Calculated properties

NbPd₂Zn₃ (P4/mmm, tetragonal) / r2SCAN / worst-axis ρ_0λ 20.4 ×10⁻¹⁶ Ω m²
PSb₂Sc₅ (Pnma, orthorhombic) / r2SCAN / worst-axis ρ_0λ 52.1 ×10⁻¹⁶ Ω m²
BaMg3In9 (C2/m) / r2SCAN / worst-axis ρ_0λ 16.6 ×10⁻¹⁶ Ω m²
NpRh2Si2 (I4/mmm) / r2SCAN / worst-axis ρ_0λ 19.4 ×10⁻¹⁶ Ω m²